## epsilon-tricopper antimonide (100) (Pmmn), t_film = 6.4 Å
GGA-PBE results
mean NN distance: 2.583 Å
z_max − z_min of the slab's atomic positions: 4.908 Å
min. internuclear distance: 2.483 Å

## HgIn (R-3m), (11-20) surface, 7.4 Å film
GGA-PBE results
mean NN distance: 3.083 Å
z_max − z_min of the slab's atomic positions: 5.762 Å
min. internuclear distance: 3.069 Å

## intermetallic PbBi (110) (P4/mmm), t_film = 15.0 Å
GGA-PBE results
mean NN distance: 3.429 Å
z_max − z_min of the slab's atomic positions: 12.45 Å
min. internuclear distance: 3.394 Å

## cesium silver sulfide (CsAg3S2) (C2/m), (100)-oriented surface, t_film = 14.6 Å
GGA-PBEsol results
mean NN distance: 2.609 Å
z_max − z_min of the slab's atomic positions: 14.59 Å
min. internuclear distance: 2.287 Å

## ThSb, (001) film, about 13 Å thick, with Sn for the outermost Sb
GGA-PBEsol results
mean NN distance: 3.119 Å
height difference Δz between the highest and lowest atoms: 9.818 Å
distance from a substituent to the closest unsubstituted atom of the slab: 3.169 Å

## Si3CGe2 (I-4m2), (100) surface, 5.4 Å film
GGA-PBEsol results
mean NN distance: 2.169 Å
z_max − z_min of the slab's atomic positions: 4.720 Å
min. internuclear distance: 1.876 Å

## ordered Hf0.5Zr0.5Si2 (100) (Pmma), t_film = 3.7 Å
GGA-PBE results
mean NN distance: 2.497 Å
z_max − z_min of the slab's atomic positions: 2.226 Å
min. internuclear distance: 2.360 Å

## ordered Hf0.5Zr0.5O2, (001) thin film, film thickness ca. 8 Å, Miller indices {101} in the underlying tetragonal lattice, S substitution at the outermost O positions
GGA-PBEsol results
mean NN distance: 2.155 Å
height difference Δz between the highest and lowest atoms: 7.802 Å
distance from a substituent to the closest unsubstituted atom of the slab: 2.541 Å

## SnBiSbTe4 (R-3m), 2D sheet, 2 layers thick
r2SCAN+rVV10 results
mean NN distance: 3.073 Å
height difference Δz between the highest and lowest atoms: 25.23 Å
average interlayer spacing: 14.01 Å

## copper tin oxide (CuSnO2) (P4mm), 2D sheet, 3 layers thick
rev-vdW-DF2 results
mean NN distance: 2.021 Å
height difference Δz between the highest and lowest atoms: 10.53 Å
average interlayer spacing: 4.485 Å

## titanium vanadium silicide (TiVSi4) (P21/m), (010)-oriented surface, t_film = 3.6 Å
GGA-PBE results
mean NN distance: 2.441 Å
z_max − z_min of the slab's atomic positions: 2.080 Å
min. internuclear distance: 2.374 Å

## ordered In0.5Ga0.5Sb (100) (Pmn21), t_film = 4.4 Å
GGA-PBEsol results
mean NN distance: 2.650 Å
z_max − z_min of the slab's atomic positions: 2.984 Å
min. internuclear distance: 2.600 Å